Computed values

CsRb3Na4Se2Te2 (I4mm); DFT-HSE06 (remark: doubtful: it includes the strain energy of another functional's geometry); ΔE_mix vs. P4mm Rb₂Na₂SeTe and P4mm Cs₂Na₂SeTe 0.790 meV/atom